Calculated properties

GeSi5C2 in Pmm2, +3.6% uniaxial strain along [100]; LDA (remark: without LO-TO splitting); highest Γ-point phonon frequency: 657 cm-1
Y4Hf3ZrPb4 in C2/m; PET-OMat-S (machine-learned potential); VRH shear modulus G: 28.46 GPa; VRH-averaged elastic modulus E: 74.71 GPa; Poisson's ratio from the Hill-averaged bulk and shear moduli: 0.313; polycrystalline longitudinal elastic wave velocity v_l: 3.331 km/s; polycrystalline shear wave velocity: 1.739 km/s; Debye temperature from elastic wave velocities: 194.0 K
Na2MgZrSe4 in P2/m; r²SCAN; volume per atom: 23.1 Å3/atom
SnPAsO6 in P312; r²SCAN; lowest optical phonon frequency at Γ (imaginary shown as negative): -41.14 cm-1
Li2HgCl3I in P1; r²SCAN; volume per atom: 28.1 Å3/atom
CaNi2InZn2 in P-3m1, on the lattice of CaNi2AgZn2; HSE; computed band gap: 0.00 eV
GaBAsSb in Pmm2, at 6 GPa; r²SCAN; volume per atom: 19.2 Å3/atom
Ag2InBS4 in I-4, +3% biaxial strain in the (001) plane, other dimensions held; r²SCAN; static ε_r: 11.2
Sn4SiGe5 in Cm; GGA-PBEsol; lowest optical phonon frequency at Γ (imaginary shown as negative): 47.51 cm-1
CrNiF6 in R-3; GGA-PBEsol; lowest optical phonon frequency at Γ (imaginary shown as negative): 135.5 cm-1
Mg3CdF8 in Immm; GGA-PBEsol; volume per atom: 12.1 Å3/atom
Cs2Na2HgAs2 in R-3m; BLYP+D3(BJ); volume per atom: 36.6 Å3/atom